Formula & Space group & Case & Functional & Remark & Result \\
\hline
clean W(110) & - & C atom (bonded to 3 H and S) of intact adsorbed MeSH, adsorbed at a surface density of 0.88 × 10¹⁴ per cm² & PBEsol ΔSCF on r²SCAN+rVV10 geometries & its lab check passed, but had no case like this; at best metastable, as a reacted form is lower & Fermi-referenced C 1s XPS binding energy calibrated to a single measured peak 284.98 eV \\
wurtzite gallium nitride & P6$_{3}$mc, no. 186 & arsenic on the nitrogen site next to a vacant nitrogen site, charge 0, spin 1/2, about Cs symmetry, nucleus: Ga with 3 N at 1.94 to 1.99 Å, with the most spin, mean of 2 alike & PBEsol on HSE06 geometries & the isotropic part lacks core polarization & isotropic hf interaction constant a of ⁶⁹Ga 733 MHz; dipolar hyperfine coupling T(⁶⁹Ga) (A∥ = A$_{iso}$ + 2T) 32.4 MHz \\
elementary step WO$_{2}$* + * → WO* + O* on tetragonal WSi$_{2}$(112) with Si termination & - & - & harmonic transition-state theory on rev-vdW-DF2 & this method missed its lab check on barriers; the surface itself rearranges & log10 k$_{fwd}$ (s⁻¹) at 200 °C -1.3; log10 k$_{fwd}$ (s⁻¹) at 300 °C 1.3; log10 k$_{fwd}$ (s⁻¹) at 400 °C 3.2; 300 °C reverse rate constant per site at unit coverages, log10(k/s⁻¹) 2.9 \\
titanium disilicide & Cmcm, no. 63 & free-standing 0.9 nm thick (010) film, 6 atomic layers thick, terminated on each side by Si 1.99 Å above the next Ti plane before relaxation, current in the [100] direction at 300 K & RPBE on rescaled r²SCAN geometries & not checked against measurements & ballistic conductance per width G/W at -0.2 eV relative to the Fermi level 10.9 G₀/nm; ballistic conductance per width G/W at -0.1 eV relative to the Fermi level 11.3 G₀/nm; ballistic conductance per width G/W at +0.1 eV relative to the Fermi level 8.57 G₀/nm; ballistic conductance per width G/W at +0.2 eV relative to the Fermi level 7.66 G₀/nm \\